First-principles data

formula, symmetry, case, theory, remark, highest zone-center phonon [cm-1]
Sc4In2GaN7, "R3m, rhombohedral", -, PBEsol, without LO-TO splitting, 642
HfSeH2, "R-3m, rhombohedral", -, r²SCAN+D3(BJ), without LO-TO splitting, 1353
CsYTe2, "P6_3/mmc, hexagonal", -, PET-MAD-S 1.6 (machine-learned potential), without LO-TO splitting, 187
CaLa2SiN, "P4/mmm, tetragonal", -, PET-MAD-S 1.6 (machine-learned potential), without LO-TO splitting, 369
Lu2PbI2, "R-3m, rhombohedral", -, r²SCAN+D3(BJ), without LO-TO splitting, 142
Ca2CdSe3, "Immm, orthorhombic", -, LDA, without LO-TO splitting, 290
Bi2Te3-type In2Te3, -, uniaxial strain ε = +4.5% along [11-20], optB88-vdW, without LO-TO splitting, 134
Sc2GaN3, "P3m1, trigonal", lattice fixed to that of In2GaN3, PET-OMAD-S (machine-learned potential), without LO-TO splitting, 612
Ca5Mg, "P4/mmm, tetragonal", -, PET-OMat-S (machine-learned potential), without LO-TO splitting, 187
Ca2ZrTiO6, "C2/m, monoclinic", -, r²SCAN, without LO-TO splitting, 809
CaO3, Aea2, -, SevenNet-0+D3(BJ) (machine-learned potential), without LO-TO splitting, 803
In3GaAlP5, "Imm2, orthorhombic", -, PBEsol, without LO-TO splitting, 419